Calculated properties

A neutral Al-on-Y antisite in LaYAl2O6 in Imm2 (40-atom cell, from the pure elements) was studied in LAK (remark: doubtful: it includes the strain energy of another functional's geometry), where its formation energy equals 4.40 eV. Within r2SCAN+D3(BJ), neutral Br_Pt in PtPBr in P3m1 (27-atom host supercell, chemical potentials taken from the elemental phases) is found to have a formation energy of 1.35 eV. Neutral Mg_i in BaSrMgTeO6 in F-43m (40-atom host supercell, chemical potentials taken from the elemental phases) was studied in SevenNet-l3i5 (machine-learned potential), where its formation energy equals 2.60 eV. Within RPBE, neutral Si_Ge (site 5 of 9) in Ge9Si in Cm (30-atom cell, Si-rich growth conditions) (remark: doubtful: it includes the strain energy of another functional's geometry) is found to have a formation energy of -0.02 eV. A neutral Bi vacancy (site 2 of 6) in Bi3Te2Se in P3m1 (36-atom cell, from the pure elements) was studied in PBEsol+D3 (remark: doubtful: it includes the strain energy of another functional's geometry), where its formation energy equals 2.06 eV. Within PBE+D3, neutral V_Cl in bismuth selenochloride in Pnma (24-atom host supercell, chemical potentials taken from the elemental phases) (remark: doubtful: it includes the strain energy of another functional's geometry) is found to have a formation energy of 2.66 eV. A neutral N vacancy (site 2 of 2) in beta-Si3N4 in P63/m (42-atom cell, N-rich) was studied in r2SCAN+rVV10, where its formation energy equals 6.38 eV. Within PBE+D3(BJ), neutral V_Se (next to 3 In) in InGa3Se2S2 in P3m1 (32-atom host supercell, chemical potentials taken from the elemental phases) is found to have a formation energy of 1.50 eV. Neutral Ge_Pb in lead metagermanate in R3c (30-atom host supercell, chemical potentials taken from the elemental phases) was studied in TPSS (remark: doubtful: it includes the strain energy of another functional's geometry), where its formation energy equals 1.02 eV. A neutral Ta interstitial in PdTaNbS6 in Cm (27-atom cell, from the pure elements) was studied in DFT (PBE) (remark: doubtful: it includes the strain energy of another functional's geometry), where its formation energy equals -0.36 eV. Within DFT (PBE), neutral V_Br in vacancy-ordered double perovskite rubidium hexabromoplatinate (36-atom host supercell, chemical potentials taken from the elemental phases) is found to have a formation energy of 1.25 eV. Neutral V_Sn in TaSnSe4 in P-3m1 (24-atom host supercell, chemical potentials taken from the elemental phases) was studied in PET-OMat-S (machine-learned potential) (remark: doubtful: it includes the strain energy of another functional's geometry), where its formation energy equals 2.95 eV. Within DFT (PBEsol), neutral N_i in YScInN3 in P3m1 (24-atom host supercell, chemical potentials taken from the elemental phases) is found to have a formation energy of 2.65 eV. Within SevenNet-l3i5 (machine-learned potential), neutral O_i in β-zirconium monosilicide (24-atom cell, Zr-rich growth conditions) is found to have a formation energy of -2.17 eV. A neutral Se-on-Te antisite (site 1 of 3) in Cd2SeTe in P1 (24-atom cell, from the pure elements) was studied in DFT (PBEsol), where its formation energy equals -0.34 eV. Neutral Na_Al in alpha-sodium aluminate (+1.2% biaxial strain in the (0001) plane of the ordered structure, 28-atom supercell, referenced to the pure elements) was studied in MACE-MPA-0 (machine-learned potential), where its formation energy equals 7.38 eV. Neutral H_i in Hf3Ge3N8 in R3 (28-atom host supercell, chemical potentials taken from the elemental phases) was studied in DFT (r2SCAN) (remark: doubtful: it includes the strain energy of another functional's geometry), where its formation energy equals 1.02 eV. Neutral V_In in InGaAlP3 in Imm2 (30-atom host supercell, chemical potentials taken from the elemental phases) was studied in DFT (PBE) (remark: doubtful: it includes the strain energy of another functional's geometry), where its formation energy equals 3.47 eV. Within DFT (PBEsol), neutral V_Ge (site 1 of 2) in GeSiO4 in Pmmm (36-atom host supercell, chemical potentials taken from the elemental phases) is found to have a formation energy of 10.96 eV. Neutral V_Si (next to 6 Si, 4 Ti and 2 Zr) in ZrTi3Si8 in Amm2 (36-atom host supercell, chemical potentials taken from the elemental phases) was studied in DFT (r2SCAN), where its formation energy equals 0.91 eV. Within DFT (PBE), neutral V_Ca in CaHfO2F2 in R3m (24-atom host supercell, chemical potentials taken from the elemental phases) (remark: doubtful: it includes the strain energy of another functional's geometry) is found to have a formation energy of 10.41 eV. Neutral Ga_B in calcite-type gallium borate in R-3c (40-atom host supercell, chemical potentials taken from the elemental phases) was studied in DFT (PBE), where its formation energy equals 3.29 eV. A neutral O vacancy (site 1 of 6) in HfZr3O8 in Pmm2 (24-atom cell, from the pure elements) was studied in MACE-MPA-0 (machine-learned potential), where its formation energy equals 5.73 eV. Within PET-OMat-S (machine-learned potential), neutral V_Bi in CoBi in P63/mmc (32-atom cell, Co-rich growth conditions) is found to have a formation energy of 3.02 eV.